{"formula": "perovskite MgGeO3", "sg": "Pnma", "xc": "r2SCAN", "modulus of elasticity in shear [GPa]": 128, "elastic modulus [GPa]": 321}
{"formula": "Ti3BiTe", "sg": "P21/m, no. 11", "xc": "r2SCAN", "modulus of elasticity in shear [GPa]": 36, "elastic modulus [GPa]": 91}
{"formula": "NiPtSi2", "sg": "P21/m", "xc": "r2SCAN", "modulus of elasticity in shear [GPa]": 86, "elastic modulus [GPa]": 225}
{"formula": "Sc3PtCu2", "sg": "P-3m1, no. 164", "xc": "r2SCAN", "modulus of elasticity in shear [GPa]": 47, "elastic modulus [GPa]": 124}
{"formula": "La2RhAu", "sg": "P21/m, no. 11", "xc": "r2SCAN", "modulus of elasticity in shear [GPa]": 18, "elastic modulus [GPa]": 49}
{"formula": "Cr2Sb2O11", "sg": "R-3m", "xc": "r²SCAN+U", "modulus of elasticity in shear [GPa]": 33, "elastic modulus [GPa]": 76}
{"formula": "AgCd2InS4", "sg": "Pmn21", "xc": "r2SCAN", "modulus of elasticity in shear [GPa]": 16, "elastic modulus [GPa]": 44}
{"formula": "NaInP2Se6", "sg": "P-31c, no. 163", "xc": "r2SCAN", "modulus of elasticity in shear [GPa]": 12, "elastic modulus [GPa]": 28}
{"formula": "Y3RuGe2", "sg": "Pnma, no. 62", "xc": "PBEsol", "modulus of elasticity in shear [GPa]": 39, "elastic modulus [GPa]": 101}
{"formula": "Si2S3", "sg": "Pnma, no. 62", "xc": "r²SCAN+rVV10", "modulus of elasticity in shear [GPa]": 19, "elastic modulus [GPa]": 46}
{"formula": "Ba2MnTe3", "sg": "Pnma, no. 62", "xc": "r2SCAN", "modulus of elasticity in shear [GPa]": 17, "elastic modulus [GPa]": 44}
{"formula": "VMo2C2", "sg": "R-3m", "xc": "r2SCAN", "modulus of elasticity in shear [GPa]": 127, "elastic modulus [GPa]": 332}